DFT results

r2SCAN run on CaSc2O4 (calcium scandate) [Cmce, no. 64], (100) surface plane (remark: may be polar) finished: E_surf = 2.31 J/m^2